DFT results

Within ωB97M-V//ωB97X-D3(BJ), gaseous Zr(OMe)4(OH2) (name: aquatetramethoxozirconium) (remark: the ion is at best metastable) is found to have a Zr 4d share of the extra electron's orbital in the fragmented anion of 62 %, a Zr 5s share of the extra electron's orbital in the fragmented anion of 30 %, a O 2p share of the extra electron's orbital in the fragmented anion of 5 % and a root-mean-square radius of the extra electron's orbital in the fragmented anion of 1.9 Å.
Within ωB97M-V//ωB97X-D3(BJ), the gas-phase dissociative ionization e⁻ + SiMe3Et → SiMe3⁺ + C2H5 + 2 e⁻ (remark: not checked against measurements) is found to have a thermochemical threshold energy at 0 K of 9.88 eV.
Within RPBE//rev-vdW-DF2, SiCl(CH3)3* → Si(CH3)3* + Cl* on Mo(110) (remark: not checked against measurements) is found to have a reaction energy (each species adsorbed separately) of -1.03 eV.
the gas-phase reaction SiH3I → SiH3 + I was studied in r2SCAN-D4//PBE0-D3(BJ) (remark: not checked against measurements), where its reaction enthalpy at 298 K equals 293.3 kJ/mol.
Within transition-state theory on r2SCAN+rVV10, (cyclopentadienyl)tris(dimethylamido)hafnium adsorbed on a full inhibitor layer of methanesulfonic acid (bound by MeSO3H + OH* → CH3SO3* + H2O; 4.2 per nm²) on amorphous HfO2 film surface with an areal OH density of 6.7/nm² (in-plane cell area 1.19 nm²) (remark: not checked against measurements; one patch of a glass that a learned potential made; with estimated vibrations) is found to have a Arrhenius activation energy of molecular desorption (250 °C) of 0.66 eV, a log10 of the prefactor of molecular desorption in s⁻¹ (250 °C) of 19.1, a log10 of the rate constant of molecular desorption in s⁻¹ (150 °C) of 11.3 and a log10 of the rate constant of molecular desorption in s⁻¹ (250 °C) of 12.8.
Within r2SCAN+rVV10, the reaction [CH3O3S]* + Hf(NMe2)4 → NMe2* + [CH3O3S]Hf(NMe2)3 (Hf(NMe2)4 = tetrakis(dimethylamido)hafnium) at a full inhibitor layer of methanesulfonic acid (bound by MeSO3H + OH* → CH3SO3* + H2O; 3.4 per nm²), less one molecule per cell, on amorphous SiO2 film surface with an areal OH density of 4.1/nm² (in-plane cell area 1.45 nm²) (remark: an unconfirmed saddle; one patch of a glass that a learned potential made; the slab has a lower form) is found to have a reacting Hf-O distance at the transition state of 3.52 Å, a reacting N-Si distance at the transition state of 2.97 Å, a reacting Hf-N distance at the transition state of 2.13 Å and a reacting O-Si distance at the transition state of 1.67 Å.
Within r2SCAN+rVV10, the reaction Al* + F* + Sn(acac)2(g) → Al(acac)* + SnF(acac)(g) at a top Al atom (originally bonded to 5 F) on α-AlF3(11-20) (1.39 nm² slab cell) (remark: not checked against measurements) is found to have a reaction energy of the ligand's uptake of -1.74 eV.
a missing germanium atom near the interface of pseudomorphic Si0.75Ge0.25 on Si(001) (7.6 Å into the Si0.75Ge0.25 from interface 1, at a site bonded to 2 Ge + 2 Si, Fermi level at the VBM of Si0.75Ge0.25, against Ge) was studied in HSE06 hybrid DFT (remark: one site in one model; not checked against measurements), where its formation energy (charge +2) equals 3.82 eV, its formation energy (charge +1) equals 3.64 eV, its formation energy (charge 0) equals 3.53 eV and its formation energy (charge -1) equals 4.00 eV.
the reaction H2O* + F* → HF* + OH* on Si-terminated tetragonal WSi2(112) was studied in RPBE//rev-vdW-DF2 (remark: not checked against measurements), where its reaction energy (each species adsorbed separately) equals 0.49 eV.
Within r2SCAN+rVV10//rev-vdW-DF2, CHNH* → CH* + NH* on Pt(111) (remark: the same calculation in rev-vdW-DF2 missed its lab check) is found to have an activation barrier from the adsorbed reactant of 1.62 eV.
Within ωB97M-V//PBE0-D3(BJ), gaseous Ni(iPr-dad)2 (iPr-dad: 1,4-diisopropyl-1,4-diazabutadiene) (remark: spin-contaminated) is found to have an energy of the broken-symmetry triplet relative to the broken-symmetry singlet of 23.9 kJ/mol.
Within B2GP-PLYP-D3(BJ)//ωB97X-D3(BJ), the gas-phase dissociative electron attachment e⁻ + SnCl2(OtBu) → SnCl(OtBu) + Cl⁻ (remark: not checked against measurements) is found to have a thermochemical threshold energy at 0 K of -1.77 eV.
Within PBE0-D3(BJ)//ωB97X-D3(BJ), the gas-phase dissociative ionization e⁻ + Rh(O2CH)3 → Rh(O2CH)2 + O2CH⁺ (rearranged) + 2 e⁻ (remark: not checked against measurements) is found to have a thermochemical threshold energy at 0 K of 10.49 eV.
Within HSE06 hybrid DFT, O interstitial in an Pt(111)/amorphous SiO2/Pt(111) stack (depth in electrode 3.9 Å (from interface 1), sheet density 9.9×10¹³ cm⁻²) (remark: one site in one model; includes a wider rearrangement of the stack; run without spin; not checked against measurements) is found to have a formation energy at the electrode's Fermi level (against O2 molecules) of 0.68 eV.
Cl substituting for Se in triclinic Ge4Se3S [P-1, no. 2] (ordered-alloy cell, site 2i, Ge coordination number 3, mean interatomic distance to these Ge atoms 2.56 Å) was studied in r2SCAN+rVV10, where its Bader charge of the Cl atom (defect charge +1) equals -0.61 e and its Bader charge of the Cl atom (defect charge -1) equals -0.64 e.
the gas-phase ion-pair formation e⁻ + AlCpH2 → AlH2⁺ + Cp⁻ + e⁻ was studied in CCSD(T)//ωB97X-D3(BJ) (remark: not checked against measurements), where its thermochemical threshold energy at 0 K equals 8.70 eV.
The reaction Hf(MeCp)2Me(OMe) → C14H19HfO* + H* (by C-H scission; Hf(MeCp)2Me(OMe) = methoxo(methyl)bis(methylcyclopentadienyl)hafnium) at a full inhibitor layer of butanal (bound by butanal → C4H7O* + ½ H2; 3.8 per nm²) on clean Ru(0001) (in-plane cell area 1.57 nm²) was studied in r2SCAN+rVV10 (remark: the inhibitors move aside, over an unknown barrier), where its Bader charge of the reacting Ru atom at the transition state equals 0.12 e, its Bader charge of the reacting C atom at the transition state equals -0.13 e and its Bader charge of the reacting H atom at the transition state equals -0.14 e.
Within transition-state theory on rev-vdW-DF2//r2SCAN+rVV10, bis(ethylcyclopentadienyl)ruthenium adsorbed on a full inhibitor layer of benzenethiol (bound by PhSH → C6H5S* + ½ H2; 5.4 per nm²) on clean Cu(111) (in-plane cell area 1.48 nm²) (remark: not checked against measurements; with estimated vibrations) is found to have a log10 of the rate constant of molecular desorption in s⁻¹ (150 °C) of 12.8.
gaseous Ru(allyl)2 (name: bis(allyl)ruthenium) was studied in ωB97X-D3(BJ) (remark: a ground state's spin is unsure), where its Hirshfeld charge on the Ru atom equals 0.36 e and its Hirshfeld charge on each allyl ligand equals -0.18 e.
Within rev-vdW-DF2, the H2O* + Cl* → HCl* + OH* step on the (111) surface of NiSi with mixed Ni/Si termination is found to have a O-H distance in the transition state (breaking bond) of 1.37 Å, a H-Cl distance in the transition state (forming bond) of 1.45 Å, a magnitude of the transition state's imaginary frequency (rigid slab) of 148 cm-1, a net Bader charge on the adsorbate in the transition state of -0.78 e and a zero-point correction to the forward barrier of -0.13 eV.
Within CCSD(T)//ωB97X-D3(BJ), the gas-phase dissociative electron attachment e⁻ + nBuSH → CH3CH2CH2CHSH + H⁻ (parent molecule: 1-butanethiol) (remark: not checked against measurements) is found to have a thermochemical threshold energy at 0 K of 3.25 eV.
Within r2SCAN meta-GGA, an O atom (neighbours In at 2.09 Å (which has 5 O), In at 2.11 Å (5 O), In at 2.15 Å (5 O); 1.93 Å from the defect) at an O vacancy (charge +2; the missing O was bonded to 4 In; nearest metals In at 2.1 Å, In at 2.4 Å, In at 2.5 Å, In at 2.6 Å and Zn at 3.7 Å) in In-Ga-Zn oxide (amorphous, 5:1:3 metal atomic ratio) (remark: such values missed their lab check; a learned potential made the glass) is found to have a quadrupole coupling C_Q of ¹⁷O of 4.88 MHz and a field-gradient asymmetry η of 0.44.
The initial uptake of bis(ethylcyclopentadienyl)ruthenium after the inhibitor 2,2,6,6-tetramethyl-3,5-heptanedione (enol) (100 Pa; a full layer wherever it stays) on bare Cu(111) vs. methylated amorphous SiO2 standing in for SiOCH, σ(Si-CH3) = 2.8 nm⁻², σ(OH) = 1.4 nm⁻² (precursor gas at 10 Pa) was studied in transition-state theory on optB88-vdW//r2SCAN+rVV10 (no better than guessing on published processes) (remark: r2SCAN+rVV10 missed its lab check on sticking probabilities; first steps on ideal surfaces, not a film's selectivity; one patch of a glass that a learned potential made; the limits are for a further step that takes 1 s or no time; the slab may have a lower form; this approach missed its lab check on selectivity; uptake on Cu(111) may be too high; uptake on SiOCH may be too high), where its lower limit of log10 of the uptake rate on Cu(111) over that on SiOCH (150 °C) equals 2.7, its lower limit of log10 of the uptake rate on Cu(111) over that on SiOCH (350 °C) equals 7.6, its upper limit of log10 of the uptake rate on Cu(111) over that on SiOCH (150 °C) equals 6.4 and its upper limit of log10 of the uptake rate on Cu(111) over that on SiOCH (350 °C) equals 10.4.
vacant O site near the junction of Al2O3 with the (001) surface of Si (0.2 Å into the amorphous Al2O3 from interface 1, the upper (001) face of Si against Al2O3) was studied in TASK (remark: one site in one model; shallow levels aren't counted), where its stable charge across the gap of Si equals 0.00 e.